Computed values

Formula & Symmetry & Theory & Remark & Result \\
\hline
CsMg$_{2}$Cl$_{5}$ & C2 & HSE06 & - & elastic Debye temperature θ$_{D}$ 115.4 K \\
PbSi$_{3}$ & P3m1 & PBEsol & without LO-TO splitting & highest optical phonon frequency at Γ 440 cm-1 \\